Simulation summary

According to DFT (r2SCAN), a Mo3Tc/HfO2 gate stack (remark: a learned potential made the glass) has a vacuum work function of the separated metal slab of 4.076 eV and an unrelaxed W_sep of 2.709 J/m2.
At the r2SCAN with HSE06 band edges level, Zr2Ni on CdZnTe2(110) (remark: this method failed its lab check) shows a ΦBn of 0.49 eV and a ΦBp of 0.99 eV.